{"compound": "SbBN2", "space_group": "R3m", "system": "-0.8% biaxial strain in the (0001) plane", "method": "PBEsol", "out-of-plane strain normal to (0001) [%]": 0.127}